DFT results

Nb6CN2 in P-31m, (10-10) surface, 13.8 Å film by rev-vdW-DF2 (remark: doubtful: it includes the strain energy of another functional's geometry) -> E_surf 3.00 J/m2